Task: estimate the RPBE on rescaled PBEsol geometries result for (0001) cleavage with C occupying interstitial sites on the fracture plane in Co (space group P63/mmc) (4.78 C per nm² or 1 per 4 primitive cells of the plane, neutral cell, cut between atomic planes 1.98 Å apart) (remark: not checked against measurements).
Answer: change in the relaxed work of separation per C atom (its segregation energy from the crystal to the new surface, negative if it embrittles) 0.05 eV, relative change in the relaxed work of separation (from the pure crystal's) 0.9 % and relaxed work of separation (both faces together) 3.83 J/m²